First-principles data

A (010) film of Ag2PdF4 (about 9 Å thick (on the ordered crystal's own axes), with Cl for the outermost F) was studied in r2SCAN, where its conduction band minimum below the vacuum level equals 4.67 eV.
The (100) surface of YAgS2 (C2) (13.3 Å film) was studied in HISS, where its conduction band minimum below the vacuum level equals 4.02 eV.
the CdHg$_4$S$_2$Se$_3$ (1 0 0) surface (Imm2, orthorhombic) (8.5 Å thick) was studied in HISS, where its conduction band minimum below the vacuum level equals 4.54 eV.
Within PBEsol, the (11-20) surface of TlCoBiCl6 (P312) (13.4 Å film) is found to have a conduction band minimum below the vacuum level of 5.31 eV.
the BGeNaO$_4$ (1 0 0) surface (I$\bar{4}$, tetragonal) (9.6 Å thick) was studied in r2SCAN, where its conduction band minimum below the vacuum level equals 3.97 eV.
the CaNb$_2$O$_6$ (0 1 0) surface (C2/m, monoclinic) (3.8 Å thick) was studied in r²SCAN+D3(BJ)-ATM, where its conduction band minimum below the vacuum level equals 3.63 eV.
Within HISS, a (110)-oriented film of CsS$_3$Sn (thickness ≈ 7 Å, Te substituted for the outermost S) is found to have a conduction band minimum below the vacuum level of 2.96 eV.
A (001)-oriented film of Co$_4$Ge$_6$Sr (~8 Å thick, indexed on the ordered crystal's axes, outermost Ge replaced by Si) was studied in r2SCAN, where its conduction band minimum below the vacuum level equals 4.24 eV.
A 2D sheet of InSSbTe$_2$ (Pm, monoclinic) (1 layer thick) was studied in rVV10 (remark: doubtful), where its conduction band minimum below the vacuum level equals 5.13 eV.
Within PBEsol, the Br$_3$CdIn (0 1 0) surface (Pnma, orthorhombic) (8.1 Å thick) is found to have a conduction band minimum below the vacuum level of 3.10 eV.
Within HSEsol, the CaCr$_2$O$_8$Sr (1 0 0) surface (I$\bar{4}$m2, tetragonal) (7.4 Å thick) is found to have a conduction band minimum below the vacuum level of 4.23 eV.
Within HISS, Te at the I position (Te$_{\mathrm{I}}$) in a sheet of AcFI$_2$ (site fraction 1/18) is found to have a conduction band minimum below the vacuum level of 5.48 eV.
the Cl$_6$MnSnTl$_2$ (11$\bar{2}$0) surface (R$\bar{3}$, rhombohedral) (11.1 Å thick) was studied in HISS (remark: not the ground state), where its conduction band minimum below the vacuum level equals 2.83 eV.
Within HSE06, the AsCsPb (0 1 0) surface (R3m, rhombohedral) (6.5 Å thick) is found to have a conduction band minimum below the vacuum level of 2.30 eV.
the As$_2$HfMg (11$\bar{2}$0) surface (R3m, rhombohedral) (7.6 Å thick) was studied in r2SCAN, where its conduction band minimum below the vacuum level equals 4.16 eV.
Within r²SCAN+D3(BJ), the alpha-cristobalite GeO$_2$ (0 0 1) surface (P4$_1$2$_1$2, tetragonal) (9.0 Å thick) is found to have a conduction band minimum below the vacuum level of 5.58 eV.